crystal	symmetry	case	method	remark	result
baddeleyite (zirconia)	-	V_O-Nb_Zr pair, charge +2, spin 1/2, on the O site with 3 Zr at a mean 2.09 Å, about C1 symmetry, nucleus: O with 1 Nb at 1.93 Å and 2 Zr at 2.18 to 2.24 Å, 1.93 Å from the atom with the most spin	DD-PBE0 on HSE06 geometries	the sign means little, as η is near 1	¹⁷O quadrupolar coupling constant C_Q 1.64 MHz
alpha-Al2O3	R-3c	C on O's site next to Y on Al's site, charge +3, spin 1/2, about C1 symmetry, nucleus: O with 1 C at 1.40 Å and 3 Al at 1.94 to 2.11 Å, 1.4 Å from the atom with the most spin	r²SCAN on HSE06 geometries	-	¹⁷O quadrupolar coupling constant C_Q -7.55 MHz; atomic spin population (Voronoi partitioning) 0.084 electrons
hafnon (hafnium silicate)	-	Y_Hf-P_Si pair, charge -1, spin 1/2, about C1 symmetry, nucleus: O with 1 P at 1.68 Å and 2 Hf at 2.11 to 2.18 Å, 1.68 Å from the atom with the most spin	r²SCAN on HSE06 geometries	this charge is never the stable one	¹⁷O quadrupolar coupling constant C_Q -4.10 MHz; atomic spin population (Voronoi partitioning) 0.162 electrons
monoclinic HfO2	P21/c	Nb on Hf's site next to Zr on Hf's site, charge 0, spin 1/2, about C1 symmetry, nucleus: O with 1 Nb at 2.00 Å and 2 Hf at 2.07 to 2.13 Å, 2.0 Å from the atom with the most spin	DD-PBE0 on HSE06 geometries	the sign means little, as η is near 1	¹⁷O quadrupolar coupling constant C_Q 1.48 MHz
beta-gallium oxide	-	Li_i-N_O pair, charge +1, spin 1/2, on the O site with 3 Ga at a mean 1.87 Å, about C1 symmetry, nucleus: O with 3 Ga at 1.84 to 1.96 Å, 2.69 Å from the atom with the most spin	r²SCAN on HSE06 geometries	-	¹⁷O quadrupolar coupling constant C_Q 5.40 MHz; atomic spin population (Voronoi partitioning) 0.059 electrons
magnesium oxide	Fm-3m, No. 225	Ga_Mg-Ga_Mg pair, charge +1, spin 1/2, about C2v symmetry, nucleus: O with 1 Ga at 2.04 Å and 5 Mg at 2.11 to 2.19 Å, 4.74 Å from the atom with the most spin, mean of 2 alike	r²SCAN on HSE06 geometries	this charge is never the stable one	¹⁷O quadrupolar coupling constant C_Q -2.48 MHz; atomic spin population (Voronoi partitioning) 0.005 electrons
anatase titanium dioxide	I41/amd, No. 141	point defect Co_Ti, charge -1, spin 2, about Cs symmetry, nucleus: O with 2 Ti at 1.87 to 1.94 Å and 1 Co at 2.02 Å, 2.02 Å from the atom with the most spin	r²SCAN on HSE06 geometries	-	¹⁷O quadrupolar coupling constant C_Q -1.87 MHz; atomic spin population (Voronoi partitioning) 0.092 electrons
HZO	Pc, No. 7	Si_Hf-Sc_Hf pair, polar orthorhombic phase, Hf and Zr in alternate (001) planes, charge 0, spin 1/2, about C1 symmetry, nucleus: O with 1 Sc at 2.04 Å, 1 Zr at 2.10 Å and 1 Hf at 2.17 Å, 2.93 Å from the atom with the most spin	r²SCAN on HSE06 geometries	a lower, rearranged state exists	¹⁷O quadrupolar coupling constant C_Q 1.26 MHz; atomic spin population (Voronoi partitioning) 0.026 electrons
C-type yttrium oxide	-	point defect Ca_Y, charge 0, spin 1/2, on the Y site with 6 O at a mean 2.28 Å, about C1 symmetry, nucleus: O with 4 Y at 2.22 to 2.37 Å, 2.99 Å from the atom with the most spin	r²SCAN on HSE06 geometries	a lower, rearranged state exists	¹⁷O quadrupolar coupling constant C_Q 1.19 MHz; atomic spin population (Voronoi partitioning) 0.058 electrons
hexagonal La2O3	P-3m1	vanadium (V, which isn't a vacancy) on La's site, charge +1, spin 1/2, about Cs symmetry, nucleus: O with 1 V at 1.77 Å and 3 La at 2.61 to 2.72 Å, 1.77 Å from the atom with the most spin, mean of 2 alike	r²SCAN on HSE06 geometries	-	¹⁷O quadrupolar coupling constant C_Q 0.85 MHz; atomic spin population (Voronoi partitioning) -0.020 electrons
rutile tin dioxide	-	point defect Os_Sn, charge +3, spin 1/2, about D2h symmetry, nucleus: O with 1 Os at 1.85 Å and 2 Sn at 2.26 to 2.27 Å, 1.85 Å from the atom with the most spin, mean of 2 alike	r²SCAN on HSE06 geometries	-	¹⁷O quadrupolar coupling constant C_Q -2.32 MHz; atomic spin population (Voronoi partitioning) -0.016 electrons
zircon-type ZrSiO4	-	P_Si-P_Si pair, charge +1, spin 1/2, about Cs symmetry, nucleus: O with 1 Si at 1.61 Å and 2 Zr at 2.19 to 2.21 Å, 2.21 Å from the atom with the most spin, mean of 2 alike	PBEsol on HSE06 geometries	this charge is never the stable one; the sign means little, as η is near 1	¹⁷O quadrupolar coupling constant C_Q 2.58 MHz
zinc blende indium phosphide	F-43m, No. 216	S_P-O_P pair, charge +1, spin 1/2, about Cs symmetry, nucleus: O with 4 In at 2.30 to 2.31 Å, part of the defect, 2.31 Å from the atom with the most spin	r²SCAN on HSE06 geometries	this charge is never the stable one	¹⁷O quadrupolar coupling constant C_Q -0.20 MHz; atomic spin population (Voronoi partitioning) 0.097 electrons
alpha-quartz silica	P3221, No. 154	Hf_Si-Ge_Si pair, charge -1, spin 1/2, about C1 symmetry, nucleus: O with 1 Ge at 1.79 Å and 1 Hf at 1.92 Å, 1.79 Å from the atom with the most spin	r²SCAN on HSE06 geometries	a lower, rearranged state exists	¹⁷O quadrupolar coupling constant C_Q -3.62 MHz; atomic spin population (Voronoi partitioning) 0.025 electrons
antiferrodistortive strontium titanate	-	point defect Co_Ti, charge 0, spin 1/2, about C1 symmetry, nucleus: O with 1 Co at 1.91 Å, 1 Ti at 1.98 Å and 4 Sr at 2.66 to 2.77 Å, 1.91 Å from the atom with the most spin	r²SCAN on HSE06 geometries	some of the distortion may be the host's own	¹⁷O quadrupolar coupling constant C_Q -6.11 MHz; atomic spin population (Voronoi partitioning) -0.038 electrons